DFT results

formula & symmetry & case & functional & remark & result \\
\hline
the aqueous cleavage of the Ge-Si bond of GeH(OH)2-SiH3 (a cluster model of SiGe) by OH⁻ & - & 3 further explicit waters, etchant at 1 mol/L, associative path & ωB97M-V/C-PCM//B3LYP-D4 & this method missed its lab check & G$_{rel}$ of the product complex (25 °C, reference: infinitely separated reactants) -25.4 kJ mol⁻¹ \\
ZrO$_2$ (polar orthorhombic Pca2₁) doped with Ni on 9.38% of the cation sublattice and charge-balanced by vacancies on 4.69% of O sites & - & zero stress, single Zr$_{29}$Ni$_3$O$_{61}$ SQS, single domain, axis 1 ∥ long axis, axis 3 ∥ P (fluorite reference) & r²SCAN+rVV10 & not checked against measurements & e33 piezoelectric coefficient -0.67 C/m²; e31 piezoelectric coefficient 0.39 C/m²; e32 piezoelectric coefficient -1.39 C/m²; e15 piezoelectric coefficient 0.22 C/m²; e24 piezoelectric coefficient 0.89 C/m² \\
gaseous Ru(acac)2(CO)2 & - & acac: acetylacetonate & PBE0-D3(BJ) & - & d$_{min}$(Ru-O), centre to ligand 2.045 Å; maximum Ru-O bond length (center to ligand) 2.059 Å; Ru–C(ligand) bond length at the Ru centre 1.862 Å; q$_{IAO}$(Ru) of the central atom 0.92 e; atoms-in-molecules (AIM) charge of the central Ru 1.40 e \\
amorphous SiO$_2$ film surface with an areal OH density of 4.1/nm² & - & reaction O-H* + HfCp(NMe2)3 → O-Hf(C5H5)(NMe2)2* + HNMe2 (HfCp(NMe2)3 = (cyclopentadienyl)tris(dimethylamido)hafnium) at a full inhibitor layer of benzotriazole (bound by benzotriazole + OH* → C6H4N3* + H2O; 2.1 per nm²), A = 1.45 nm², P = 10 Pa & transition-state theory on ωB97M-V//r²SCAN+rVV10 & not checked against measurements; from a constrained structure, not a true saddle; one patch of a glass that a learned potential made; the slab has a lower form; the top may be a constrained point on the way into the layer; with estimated vibrations & log10 of the net rate per site in s⁻¹ at 150 °C, ignoring competing reactions 4.1; log10 of the net rate per site in s⁻¹ at 250 °C, ignoring competing reactions 3.1; log10 of the net rate per site in s⁻¹ at 350 °C, ignoring competing reactions 1.9 \\
gaseous ScBr & - & name: scandium monobromide & binary-encounter-Bethe (BEB) theory on Hartree-Fock orbitals with an ωB97M-V threshold & not checked against measurements; Hartree-Fock's electronic state may differ from DFT's; a ground state's spin is unsure & maximum total electron-impact ionization cross section 9.18 Å²; electron ionization (EI) cross-section peak energy 52 eV \\
hydrogenated amorphous silicon carbon nitride (SiCN:H) with 21 at.% H (model composition Si$_{46}$N$_{32}$C$_{26}$H$_{28}$) & - & one HCl molecule, at the bottleneck of one cell, ring of 11 Si, 5 C and 6 N atoms, centered 1.77 Å from the nearest atom of the unperturbed glass, shortest contact H–H 1.42 Å & r²SCAN on r²SCAN+rVV10 geometries & not checked against measurements; the glass is a bond-switching model; for the intact gas, which may also react with the glass & activation energy for permeation, from the gas phase to the top of the easiest path through the glass 1.13 eV \\
excess Ir atom in non-crystalline Cu$_{50}$Ta$_{50}$ & - & atom relaxed after insertion at the largest voids, unweighted mean over sites & PBEsol on r²SCAN geometries & not checked against measurements; a learned potential made the glass; other atoms move most in some hops & transition-state solution energy for the easiest hop, relative to bulk iridium 1.13 eV \\
Si$_3$N$_4$/Al$_{0.25}$Ga$_{0.75}$N stack with interfaces on the polar Al$_{0.25}$Ga$_{0.75}$N faces & - & model's 19 Al atoms bonded to four N in the Al0.25Ga0.75N in a stack & PBEsol on HSE06 geometries & atoms' shifts narrowly missed their lab check; one small model of the interface; the frozen core made Al's shifts 12% off in test molecules & average initial-state aluminum 2p core-level binding energy shift with respect to the mean line position within the Al$_{0.25}$Ga$_{0.75}$N 0.02 eV; min ΔE$_B$(Al 2p, initial state) relative to the Al$_{0.25}$Ga$_{0.75}$N interior mean -0.28 eV; maximum aluminum 2p binding-energy shift neglecting final-state relaxation, relative to the Al$_{0.25}$Ga$_{0.75}$N-interior mean 0.57 eV \\
gas-phase dissociation ZrMeF2⁺ → ZrF2 + CH3⁺ & - & - & ωB97M-V//ωB97X-D3(BJ) & not checked against measurements; a ground state's spin is unsure & dissociation energy at 0 K 5.74 eV \\
a single Ti adatom on bare θ-TaN(0001), ending in Ta & - & - & RPBE & the same calculation in r2SCAN+rVV10 missed its lab check on barriers & lowest hopping diffusion barrier 0.190 eV \\
amorphous In-Ga-Zn oxide (In:Ga:Zn = 2:1:1) & - & O atom (neighbours Ga at 1.84 Å (which has 4 O), Zn at 2.00 Å (4 O), In at 2.27 Å (5 O), In at 2.29 Å (5 O); 2.46 Å from the defect) at an O vacancy (charge +1; the missing O was bonded to 3 In and 1 Ga; nearest metals In at 1.9 Å, In at 2.0 Å, Ga at 2.4 Å, In at 2.8 Å and Zn at 3.3 Å) & LAK on r²SCAN geometries & a learned potential made the glass; it may ionize in a larger cell; this form is never the stable one in HSE06 & local s spin magnetization inside the PAW sphere 0.007 electrons; l = 1 projected spin population in the atom's PAW augmentation sphere 0.040 electrons \\
zinc-blende aluminium arsenide & F$\bar{4}$3m, cubic & Fe$_{\mathrm{Al}}$, q = -1, S = 4/2, without phonon–carrier scattering, n$_{def}$ = 1×10²⁰ cm⁻³ & HSE06 (partly with r²SCAN force constants) + T-matrix and Boltzmann transport & the same calculation in r2SCAN missed its lab check on dopants that give free carriers; the defect's scattering is probably a little low; leaves out scattering by the defect's spin or reorientation & phonon thermal conductivity at 200 K 66.5 W m⁻¹ K⁻¹; phonon thermal conductivity at 400 K 37.0 W m⁻¹ K⁻¹; phonon thermal conductivity at 600 K 25.9 W m⁻¹ K⁻¹ \\
bare Cu(111) & - & inhibitor layer of imidazole (bound by imidazole → C3H3N2* + ½ H2), 1.48 nm² cell & rev-vdW-DF2//r²SCAN+rVV10 & r2SCAN+rVV10 missed its lab check on layers' densities and losses & differential reaction energy per molecule between coverages of 4 and 4.7 nm⁻² -0.31 eV; differential reaction energy per molecule between coverages of 4.7 and 5.4 nm⁻² -0.30 eV; differential reaction energy per molecule between coverages of 5.4 and 6.1 nm⁻² -0.05 eV; differential reaction energy per molecule between coverages of 6.1 and 6.7 nm⁻² 1.58 eV \\
bare Mo(110) surface & - & C atom (bonded to H and 2 C) of intact adsorbed HfCp2Me2, 0.89 nm⁻² coverage & PBEsol ΔSCF on r²SCAN+rVV10 geometries & not checked against measurements; partly dissociated, with a bond stretched by over 18%; at best metastable, as a reacted form is lower & core-level C 1s binding-energy shift (relative to C bonded to H, 2 C and Hf in gaseous HfCp2Me2, after adding the adsorbate-free surface's work function) -1.24 eV \\
amorphous InGaZnO4 of low density (4.75 g/cm³) & - & Ga atom (neighbours O at 1.85, 1.87 and 1.89 Å; H at 1.63 Å; nearest metal Ga at 2.81 Å; 1.63 Å from the defect) at an O vacancy holding one H (charge +1; as H on metal; the missing O was bonded to 1 Ga and 2 Zn; nearest metals Ga at 1.8 Å, Zn at 2.1 Å, Zn at 2.8 Å, In at 3.1 Å and Ga at 3.7 Å) & HSE06 ΔSCF on r²SCAN geometries & not checked against measurements; a learned potential made the glass; without the cell's charged background, about 0.2 eV higher per unit of positive charge & Ga 2p core-level shift (CLS) from the mean Ga binding energy in the pristine film 1.01 eV \\
H interstitial in amorphous In-Ga-O (In:Ga = 1:1) & - & local coordination 2 Ga, mean of 3 sites & hybrid DFT (HSE06) & a learned potential made the glass; probably too shallow; leaves out levels buried in the valence band & occupied H single-particle level referenced to the conduction band edge, charge -1 -2.28 eV \\
CH$_3$ on the Si-terminated IrSi(011) surface (axes b < a < c) & - & - & optB88-vdW//rev-vdW-DF2 & the same calculation in rev-vdW-DF2 missed its lab check & adsorbate binding energy (negative = attractive) -2.66 eV; formation energy w.r.t. CH$_4$(g) + H$_2$(g) -0.25 eV \\
beta-trisilicon tetranitride & P6$_3$/m, hexagonal & Se$_{\mathrm{N}}$, charge -3, on the N site with 3 Si at 1.73 to 1.74 Å, atom: Si with 3 N at 1.93 to 2.00 Å, 1 Se at 2.30 Å and 2 Si at 2.47 Å, 1.2 Å from the defect & DFT (r2SCAN) & - & ground-state Bader charge of Si 2.30 e; Si Bader charge variation ΔQ with respect to the perfect lattice -0.78 e \\
m-zirconium(IV) oxide & - & Rh$_{\mathrm{Zr}}$, spin magnetic moments of 3 and 2 μB in charge states +2 and +1, respectively & hybrid DFT (HSE06) & the same atoms are lower as another defect; the host also self-traps holes; from an extrapolated curve; such barriers missed their lab check, and real ones can be far lower & non-radiative hole-capture barrier by Marcus theory, starting from charge state +1 0.09 eV \\
second intermediate that forms as the OH⁻ ion splits the Si–N bond of an aqueous Si(NH$_2$)F$_2$-NHSiH$_3$ cluster used to model Si3N4 & - & 3 further explicit waters, etchant at 1 mol/L, associative path; at this point: adduct & B3LYP-D4/C-PCM & - & Si–N distance to the leaving group 2.032 Å; silicon–oxygen distance in the new bond 1.642 Å; ∠(new bond, bond to LG) 92 deg \\
otherwise H-passivated Si(001)-2×1 surface with rebonded SB steps & - & reaction Si2H6(g) → Si2H5* + H* (dissociative adsorption; Si2H5 goes to the Ge atom and H to the Si atom) at two neighbouring rebonded atoms at a step's foot (bare Si and bare Ge), 4.73 nm² surface cell & r²SCAN+rVV10 & - & zero-point correction to E$_a$ from the adsorbed state -0.03 eV; zero-point energy correction to the transition-state energy relative to the separated reactants -0.01 eV; change in the pre-reaction adsorption energy on including ZPE 0.02 eV; zero-point energy correction to the reaction energy from the separated reactants to the product 0.04 eV \\
a free-standing (100) film of 2 cation layers cut from antipolar orthorhombic (Pbca) HfO2 & - & indexed on a 10.0 × 5.2 × 5.0 Å cell, bare & HSE06 on r²SCAN+rVV10 geometries & not checked against measurements & surface energy σ (mean of both faces) 1.8 J/m²; energy difference E − E$_m$ (m: bulk monoclinic P21/c phase) 1517.2 meV per cation; E(parent bulk) − E(monoclinic P21/c bulk) 57.8 meV per cation; vacuum-level difference ΔE$_{vac}$ between the two sides (absolute value) 0.00 eV \\
gas-phase reaction OsO2 → OsO + O & - & - & a collision-limit estimate on ωB97M(2)//PBE0-D3(BJ) & not checked against measurements; spin-orbit coupling is treated only roughly; a ground state's spin is unsure & upper-bound log10 k(p→∞) at 200 °C, with k in s⁻¹ -55.4; upper-bound log10 k(p→∞) at 300 °C, with k in s⁻¹ -42.9; upper-bound log10 k(p→∞) at 400 °C, with k in s⁻¹ -34.1 \\
gaseous FeH2 & - & name: iron dihydride & binary-encounter-Bethe (BEB) theory on Hartree-Fock orbitals with an ωB97M-V threshold & not checked against measurements; Hartree-Fock's electronic state may differ from DFT's & maximum total electron-impact ionization cross section 4.47 Å²; electron ionization (EI) cross-section peak energy 64 eV \\
gaseous trimethylbismuth (BiMe3) & - & Bi atom (bonded to 3 C), free gas-phase molecule & RPBE ΔSCF on r²SCAN+rVV10 geometries & its lab check passed, but lacked some of these elements; its calibration, in a metal, may not carry over & Bi 4f7/2 CEBE (vs. vacuum, calibrated to one measured line) 163.35 eV \\
the reactant complex of the gas-phase reaction Al(CH3)3 + Si(NH2)4 → Al(CH3)2(NH2) + Si(CH3)(NH2)3 & - & singlet; second reactant: a molecular model of an amino group; surface modeled: silicon nitride & PW6B95-D3(BJ)//ωB97X-D3(BJ) & not checked against measurements & H$_{rel}$ (298 K, separated reactants as zero) -102.6 kJ mol⁻¹ \\
one nickel atom on free-standing monolayer 1H-WSe$_2$ with a vacancy of one tungsten and all its six selenium neighbours & - & - & RPBE on r²SCAN+rVV10 geometries & the same calculation in r2SCAN+rVV10 missed its lab check; the empty opening is metastable & binding energy at the global-minimum site with respect to the free atom, positive if bound 4.46 eV; most favourable site energy, adatom on the perfect sheet taken as zero -2.45 eV \\
Ru(0001) with a terrace F coverage of 4.0 nm⁻² & - & etch step *RuO + *F → RuOF(g) (the Ru is an adatom, and takes F from the terrace), 1.01 nm² surface cell & r²SCAN+rVV10 & a structure isn't fully relaxed & r(Ru-F) at the TS, bond formed 2.75 Å; length of the shortest of 3 scissile Ru-F bonds in the transition-state geometry 2.05 Å; Ru–F separation at the saddle point (longest of 3 bonds broken in the reaction) 3.06 Å; lower bound for the TS imaginary mode (magnitude) 157 cm-1 \\
the reaction CCN* → C2* + N* on Rh(111) & - & - & harmonic transition-state theory on rev-vdW-DF2 & this method missed its lab check on barriers & decadic logarithm of the forward rate coefficient in s⁻¹ at 200 °C -9.0; decadic logarithm of the forward rate coefficient in s⁻¹ at 300 °C -5.3; decadic logarithm of the forward rate coefficient in s⁻¹ at 400 °C -2.7; log10 of the reverse rate constant in s⁻¹ at 300 °C, per site at unit coverages -3.1 \\
Si substituting for Zn at the 180° domain wall on (21$\bar{3}$0) in wurtzite ZnO & - & stepped IDB* (a kink each 2½ cells), propagating through movement of those kinks, net defect charge +2, one defect in each 89 Å² of wall & PBEsol on r²SCAN+rVV10 geometries & not checked against measurements & barrier to domain-wall motion in the defect-free reference, same wall area 0.482 eV \\
D0a Ni$_3$Ta & - & r2SCAN-optimized geometry with lattice parameters a < c < b & hybrid DFT (HSE06) & - & Sharvin conductance per unit area through the (111) plane 0.533 ×10¹⁵ S/m² \\
m-phase Hf$_{0.5}$Zr$_{0.5}$O$_2$ (P21/c) with a cerium content of 6.25% of all cations & - & epitaxially strained to the (001) plane of the polar phase at +3% biaxial strain, in its own lowest-energy orientation, single Hf$_{15}$Zr$_{15}$Ce$_2$O$_{64}$ SQS & HSE06 on r²SCAN+rVV10 geometries & not checked against measurements & calculated band gap (counting any defect levels) 4.0 eV \\